Computed values

At the r2SCAN meta-GGA level, monoclinic Ba2RhSn2 (C2/m, monoclinic) shows a resistivity times mean free path along worst axis of 75.8 ×10⁻¹⁶ Ω m².

At the r2SCAN meta-GGA level, GaHfS (P4/nmm) shows a resistivity times mean free path along worst axis of 93.0 ×10⁻¹⁶ Ω m².